crystal; space group; system; theory; remark; result
AgSn2Se3; C2/m; C2/m order; WC; -; DOS within ~0.4 eV of EF 0.367 states/eV per atom
Pb₄CdSe₅; #139; -; WC; doubtful: it includes the strain energy of another functional's geometry; formation energy from the elements -0.52 eV/atom
Na₃PSe₄ (sodium tetraselenophosphate); #31; on the lattice of Ag3PSe4; PBEsol; -; "modulus of rigidity (Hill average) 6.17 GPa; VRH Young's modulus 17.40 GPa; Hill-averaged Poisson ratio 0.410; vL (polycrystal) 3.306 km s⁻¹; shear sound speed (polycrystalline) 1.291 km s⁻¹"
Ni₅Co₄Cu₃; #25; at 15 GPa; SevenNet-0 (machine-learned potential); -; cell volume per atom 10.4 Å3/atom
CoNb₂Sb; #11; -; r2SCAN; -; formation energy from the elements -0.13 eV/atom
CoTa₇; #139; -; PET-OMat-S (machine-learned potential); -; "C44 50.01 GPa; Hill-averaged Poisson ratio 0.375; vL (polycrystal) 4.027 km s⁻¹; shear sound speed (polycrystalline) 1.803 km s⁻¹; Debye characteristic temperature from elastic data 234.1 K"
Cu₇Co; #10; -; PET-OMat-S (machine-learned potential); without LO-TO splitting; highest-frequency Γ mode without LO–TO splitting 260 cm⁻¹
Sb (elemental antimony); #229; -; HSEsol; -; "DOS within ~0.2 eV of EF 0.516 states/eV per atom; average Fermi velocity 16.92 10⁵ m/s"
In6GaSb7; R3; -; SevenNet-l3i5+D3(BJ) (machine-learned potential); without LO-TO splitting; highest-frequency Γ mode without LO–TO splitting 193 cm⁻¹
Ta₂La₃N₅O₂; #139; -; HSE06; -; calculated band gap 1.26 eV
AgMnHf; #107; -; MACE-MPA-0 (machine-learned potential); doubtful: it relaxed to a cell whose proportions differ from the given one's by over 8%; frequency of the lowest Γ-point optical mode (negative values denote imaginary frequencies) 103.8 cm⁻¹
MgSn2HgSe4; Imma; Imma order with 62% unlike pairs; r2SCAN; -; formation energy from the elements -0.55 eV/atom